Computed values

* gallium scandium nitride GaScN$_{2}$ (P3m1), constrained to the GaAlN$_{2}$ lattice: DFT-PBEsol average nearest-neighbor distance ⟨d$_{NN}$⟩ 1.901 Å, average of the 4 shortest interatomic distances from the Sc site 1.958 Å
* zirconium titanium oxide ZrTiO$_{4}$ (I$\bar{4}$m2), biaxially strained by +1.6% in the (001) plane, cell otherwise fixed: DFT-PBE average nearest-neighbor distance ⟨d$_{NN}$⟩ 2.017 Å, shortest center-to-vertex distance in the Zr coordination polyhedron 2.072 Å, longest center-to-vertex distance in the Zr coordination polyhedron 2.185 Å
* tin carbide Sn$_{6}$C (P$\bar{3}$1c), constrained to the Sn$_{6}$O lattice: rev-vdW-DF2 average nearest-neighbor distance ⟨d$_{NN}$⟩ 2.472 Å, average of the 6 shortest interatomic distances from the C site 2.472 Å
* La2LuAlO6 (C2/m), +1.6% uniaxial strain along [001], other dimensions held: DFT (r2SCAN) average nearest-neighbor distance ⟨d$_{NN}$⟩ 2.055 Å, shortest center-to-vertex distance in the O coordination polyhedron 1.926 Å, longest center-to-vertex distance in the O coordination polyhedron 2.405 Å
* Nb2CSi (Pmmn), on the lattice of Zr2CSi: DFT (r2SCAN) average nearest-neighbor distance ⟨d$_{NN}$⟩ 2.323 Å, average distance from the Nb site to its first coordination shell 2.450 Å
* Ge$_{2}$STe (Cm), ε = -4.5% along [010], all other strain components zero: DFT-PBEsol average nearest-neighbor distance ⟨d$_{NN}$⟩ 2.589 Å, shortest center-to-vertex distance in the Ge coordination polyhedron 2.526 Å, longest center-to-vertex distance in the Ge coordination polyhedron 3.087 Å
* InAlAsSb (Pm), constrained to the InGaAsSb lattice: DFT (r2SCAN) average nearest-neighbor distance ⟨d$_{NN}$⟩ 2.585 Å, average of the 4 shortest interatomic distances from the Al site 2.607 Å
* AgLiNb2O6 (R3), on the lattice of NaLiNb2O6: DFT-PBE average nearest-neighbor distance ⟨d$_{NN}$⟩ 1.964 Å, average of the 6 shortest interatomic distances from the Ag site 2.523 Å
* zinc blende MnN, biaxially strained by +2% in the (110) plane, cell otherwise fixed: DFT-PBEsol average nearest-neighbor distance ⟨d$_{NN}$⟩ 1.843 Å, shortest center-to-vertex distance in the N coordination polyhedron 1.843 Å, longest center-to-vertex distance in the N coordination polyhedron 1.849 Å
* TaNbCN (R3m), applied [1$\bar{1}$00]–[0001] shear of +2.25%: DFT-PBE average nearest-neighbor distance ⟨d$_{NN}$⟩ 2.183 Å, shortest center-to-vertex distance in the Nb coordination polyhedron 2.179 Å, longest center-to-vertex distance in the Nb coordination polyhedron 2.351 Å
* scandium indium nitride Sc$_{4}$InN$_{5}$ (Immm), biaxially strained by +1.6% in the (010) plane, cell otherwise fixed: DFT-PBE average nearest-neighbor distance ⟨d$_{NN}$⟩ 2.261 Å, shortest center-to-vertex distance in the Sc coordination polyhedron 2.242 Å, longest center-to-vertex distance in the Sc coordination polyhedron 2.326 Å
* Ga2Al3NP4 (Cm), -1.5% biaxial strain in the (100) plane, other dimensions held: DFT-PBEsol average nearest-neighbor distance ⟨d$_{NN}$⟩ 2.165 Å, shortest center-to-vertex distance in the N coordination polyhedron 1.907 Å, longest center-to-vertex distance in the N coordination polyhedron 2.026 Å
* ZrTi$_{3}$Si$_{2}$Ge$_{2}$ (Pm), biaxially strained by -1.5% in the (001) plane, cell otherwise fixed: DFT (r2SCAN) average nearest-neighbor distance ⟨d$_{NN}$⟩ 2.508 Å, shortest center-to-vertex distance in the Ge coordination polyhedron 2.433 Å, longest center-to-vertex distance in the Ge coordination polyhedron 2.845 Å
* vanadium tin sulfide VSnS$_{4}$ (C2/m), ε = +2.4% along [001], all other strain components zero: PBE+D3(BJ) average nearest-neighbor distance ⟨d$_{NN}$⟩ 2.417 Å, shortest center-to-vertex distance in the V coordination polyhedron 2.378 Å, longest center-to-vertex distance in the V coordination polyhedron 2.401 Å
* cesium cadmium chloride Cs$_{3}$CdCl$_{5}$ (I4/mcm), constrained to the Cs$_{3}$ZnCl$_{5}$ lattice: DFT-PBEsol average nearest-neighbor distance ⟨d$_{NN}$⟩ 2.863 Å, average of the 4 shortest interatomic distances from the Cd site 2.437 Å
* Ni$_{3}$CuAl$_{4}$ intermetallic (P4/mmm), ε = +3% along [001], all other strain components zero: DFT-PBEsol average nearest-neighbor distance ⟨d$_{NN}$⟩ 2.513 Å, shortest center-to-vertex distance in the Cu coordination polyhedron 2.545 Å, longest center-to-vertex distance in the Cu coordination polyhedron 2.545 Å